Task: estimate the r2SCAN, for the best-conducting or the mean polarisation result for CaMgPb2 in Fm-3m (remark: above a zero of ε1 at 3.05 eV that is too damped to count).
Answer: energy ħω_pl of the lowest plasma resonance (highest-conductivity or mean polarisation) 12.63 eV

Q: What does r2SCAN, for the best-conducting or the mean polarisation give for Li2Cd3PbBi4 in P4/mmm?
A: The energy ħω_pl of the lowest plasma resonance (highest-conductivity or mean polarisation) is 12.27 eV.

Q: What does PBEsol, for the best-conducting or the mean polarisation give for fluorite-type CoSi2 in Fm-3m (wavelength: 633, thickness: 10) (remark: above a zero of ε1 at 1.78 eV that is too damped to count)?
A: The energy ħω_pl of the lowest plasma resonance (highest-conductivity or mean polarisation) is 20.43 eV.

Q: What does r2SCAN, for the best-conducting or the mean polarisation give for Li2ZnGe3 in P3m1 (remark: above a zero of ε1 at 0.65 eV that is too damped to count)?
A: The energy ħω_pl of the lowest plasma resonance (highest-conductivity or mean polarisation) is 15.26 eV.

Task: estimate the r2SCAN, for the best-conducting or the mean polarisation result for ThOs2SiC in Cmcm.
Answer: energy ħω_pl of the lowest plasma resonance (highest-conductivity or mean polarisation) 17.64 eV

Q: What does PBEsol, for the best-conducting or the mean polarisation give for MgIn2Te in I4/mmm (wavelength: 633, thickness: 10)?
A: The energy ħω_pl of the lowest plasma resonance (highest-conductivity or mean polarisation) is 12.37 eV.

Task: estimate the PBE, for the best-conducting or the mean polarisation result for Sr3Pt in I4/mcm (wavelength: 633, thickness: 10).
Answer: energy ħω_pl of the lowest plasma resonance (highest-conductivity or mean polarisation) 7.82 eV

Task: estimate the r2SCAN+rVV10, for the best-conducting or the mean polarisation result for Cu3Se2S in Cmcm.
Answer: energy ħω_pl of the lowest plasma resonance (highest-conductivity or mean polarisation) 1.81 eV

Q: What does r2SCAN, for the best-conducting or the mean polarisation give for PdAsS in Pnma (remark: above a zero of ε1 at 1.70 eV that is too damped to count)?
A: The energy ħω_pl of the lowest plasma resonance (highest-conductivity or mean polarisation) is 19.27 eV.

Q: What does r2SCAN, for the best-conducting or the mean polarisation give for ZrNbSb in I4/mmm?
A: The energy ħω_pl of the lowest plasma resonance (highest-conductivity or mean polarisation) is 18.47 eV.

Q: What does r2SCAN+rVV10, for the best-conducting or the mean polarisation give for Th2SbAsN2 in P-4m2?
A: The energy ħω_pl of the lowest plasma resonance (highest-conductivity or mean polarisation) is 14.58 eV.

Task: estimate the r2SCAN, for the best-conducting or the mean polarisation result for Li3Cu6Cl5 in P4/mmm (remark: above a zero of ε1 at 1.26 eV that is too damped to count).
Answer: energy ħω_pl of the lowest plasma resonance (highest-conductivity or mean polarisation) 17.55 eV

Task: estimate the r2SCAN, for the best-conducting or the mean polarisation result for C15 ScAl2 in Fd-3m.
Answer: energy ħω_pl of the lowest plasma resonance (highest-conductivity or mean polarisation) 15.11 eV

Task: estimate the r2SCAN+rVV10, for the best-conducting or the mean polarisation result for InTaS2 in P63/mmc (remark: above a zero of ε1 at 1.52 eV that is too damped to count).
Answer: energy ħω_pl of the lowest plasma resonance (highest-conductivity or mean polarisation) 20.11 eV

Task: estimate the r2SCAN, for the best-conducting or the mean polarisation result for Sc3CdC in Pm-3m.
Answer: energy ħω_pl of the lowest plasma resonance (highest-conductivity or mean polarisation) 7.43 eV

Q: What does r2SCAN, for the best-conducting or the mean polarisation give for MgPt2Al in P4/mmm (remark: above a zero of ε1 at 5.05 eV that is too damped to count)?
A: The energy ħω_pl of the lowest plasma resonance (highest-conductivity or mean polarisation) is 19.26 eV.

Task: estimate the r2SCAN+rVV10, for the best-conducting or the mean polarisation result for BiNbSe2 in P-6m2.
Answer: energy ħω_pl of the lowest plasma resonance (highest-conductivity or mean polarisation) 1.68 eV

Q: What does r2SCAN, for the best-conducting or the mean polarisation give for Sc3P in Pnma (wavelength: 633, thickness: 10)?
A: The energy ħω_pl of the lowest plasma resonance (highest-conductivity or mean polarisation) is 15.88 eV.

Q: What does r2SCAN+rVV10, for the best-conducting or the mean polarisation give for CaIn5N2 in P-3m1 (wavelength: 633, thickness: 10) (remark: above a zero of ε1 at 1.20 eV that is too damped to count)?
A: The energy ħω_pl of the lowest plasma resonance (highest-conductivity or mean polarisation) is 12.42 eV.

Task: estimate the r2SCAN, for the best-conducting or the mean polarisation result for Ca2ThS3 in C2/m (remark: above a zero of ε1 at 1.84 eV that is too damped to count).
Answer: energy ħω_pl of the lowest plasma resonance (highest-conductivity or mean polarisation) 12.15 eV

Q: What does r2SCAN, for the best-conducting or the mean polarisation give for BaRhInSn2 in I4mm?
A: The energy ħω_pl of the lowest plasma resonance (highest-conductivity or mean polarisation) is 11.32 eV.

Q: What does PBEsol, for the best-conducting or the mean polarisation give for CaMgAl in Imma (wavelength: 300, thickness: 10)?
A: The energy ħω_pl of the lowest plasma resonance (highest-conductivity or mean polarisation) is 11.28 eV.

Task: estimate the r2SCAN+rVV10, for the best-conducting or the mean polarisation result for KCuTe2 in I4/mmm.
Answer: energy ħω_pl of the lowest plasma resonance (highest-conductivity or mean polarisation) 2.75 eV

Task: estimate the PBE, for the best-conducting or the mean polarisation result for MgPtSn in F-43m (wavelength: 633, thickness: 10).
Answer: energy ħω_pl of the lowest plasma resonance (highest-conductivity or mean polarisation) 2.55 eV

Task: estimate the r2SCAN, for the best-conducting or the mean polarisation result for Sc2Zr3S7 in P-1 (remark: above a zero of ε1 at 2.03 eV that is too damped to count).
Answer: energy ħω_pl of the lowest plasma resonance (highest-conductivity or mean polarisation) 20.04 eV

Q: What does PBEsol, for the best-conducting or the mean polarisation give for CsCl-type PdIn (wavelength: 800, thickness: 10)?
A: The energy ħω_pl of the lowest plasma resonance (highest-conductivity or mean polarisation) is 11.21 eV.

Q: What does r2SCAN, for the best-conducting or the mean polarisation give for YRu3B2 in P6/mmm?
A: The energy ħω_pl of the lowest plasma resonance (highest-conductivity or mean polarisation) is 12.26 eV.

Task: estimate the r2SCAN+rVV10, for the best-conducting or the mean polarisation result for LiCu4As in Cmcm.
Answer: energy ħω_pl of the lowest plasma resonance (highest-conductivity or mean polarisation) 16.26 eV

Q: What does r2SCAN, for the best-conducting or the mean polarisation give for CaAg2Al3 in P6/mmm (remark: above a zero of ε1 at 1.07 eV that is too damped to count)?
A: The energy ħω_pl of the lowest plasma resonance (highest-conductivity or mean polarisation) is 12.15 eV.

Q: What does r2SCAN+rVV10, for the best-conducting or the mean polarisation give for In3Sb2Te3 in R-3m?
A: The energy ħω_pl of the lowest plasma resonance (highest-conductivity or mean polarisation) is 15.05 eV.

Q: What does r2SCAN+rVV10, for the best-conducting or the mean polarisation give for KSrPt2P2 in P-3m1?
A: The energy ħω_pl of the lowest plasma resonance (highest-conductivity or mean polarisation) is 3.97 eV.

Q: What does r2SCAN, for the best-conducting or the mean polarisation give for Sc3TlB in Pm-3m?
A: The energy ħω_pl of the lowest plasma resonance (highest-conductivity or mean polarisation) is 7.74 eV.